First-principles data

Cs1 S2 Sb1 in P2₁/c, No. 14 by HSE06 hybrid DFT -> theoretical band gap 2.62 eV
ReCoBe4 in F-43m by r2SCAN meta-GGA -> largest site-resolved magnetic moment 1.63 μB, magnetisation μ0M 0.47 T, absolute value of the spin polarization at EF 22 %, energetic preference for ferromagnetism over the lowest-lying alternative ordering 46 meV per magnetic atom
intermetallic Pt₂HfGa in Cmcm, No. 63 by r2SCAN meta-GGA -> volume 16.6 Å³ per atom
lithium zinc indium phosphide LiZnIn₂P₃ in I4̄m2, No. 119 by r2SCAN meta-GGA -> ground-state exciton binding energy including lattice screening 0.0051 eV, radius of the lowest-energy exciton including ionic screening 100.6 angstrom, relative lowering of the ground-state exciton binding energy by lattice polarization 49 %, ħω_ph at 90% of cumulative ionic screening 51 meV